* SnGe2O3 (P21/m): r2SCAN+rVV10 avg. 1NN shell distance (O site) 2.083 angstrom
* Ag2HgSiOTe3 (Cm): HSE06 avg. 1NN shell distance (O site) 1.579 angstrom
* C$_{3}$HClO$_{3}$ (#14): r2SCAN+D3(BJ) avg. 1NN shell distance (O site) 1.336 angstrom
* C4H6O4 (P21/c): r2SCAN+D3(BJ) avg. 1NN shell distance (O site) 1.326 angstrom
* TlAsP2O6 (P21): PBEsol avg. 1NN shell distance (O site) 1.595 angstrom
* PdGeO3 (C2/m): r2SCAN+rVV10 avg. 1NN shell distance (O site) 1.909 angstrom